First-principles data

Formula, Symmetry, Functional, Result
Ag8Hg7CrSb8Se16, P1, HSE06, calculated minimum direct band gap 0.40 eV
Cu₂ZnSiTe₂S₂, "Fmm2, orthorhombic", HSE06, calculated minimum direct band gap 0.97 eV; calculated band gap including spin-orbit coupling 0.95 eV
LaY₃S₆, "P2₁/m, monoclinic", HSE06, calculated minimum direct band gap 1.88 eV
VTe, P4/nmm, HSE06, calculated minimum direct band gap 0.74 eV